First-principles data

crystal & case & method & remark & mean d(M–F_2c) at the surface [Å] & avg. Bader charge of surface F (CN = 2) [e] & mean d(M–O_2c) at the surface [Å] & avg. Bader charge of surface O (CN = 2) [e] & mean d(M–O_3c) at the surface [Å] & avg. Bader charge of surface O (CN = 3) [e] \\
\hline
T-phase (P42/nmc) HfO$_2$ (110) film with 6 layers of metal ions and vacuum on both sides & indexed on a 3.6 × 3.6 × 5.2 Å cell, with 1 HF taken up on each face per 26 Å² cell & r²SCAN+rVV10 & not checked against measurements; it may have no barrier to the lower form; only metastable & 2.11 & -0.75 & 1.99 & -1.23 & 2.16 & -1.35 \\
a free-standing (100) film of 6 cation layers cut from polar orthorhombic (Pca21) ZrO2 & polar axis c, with 1 × (O replaced by 2 F) on each face per 26 Å² cell & r²SCAN+rVV10 & not checked against measurements & 2.13 & -0.76 & 1.95 & -1.16 & 2.14 & -1.35 \\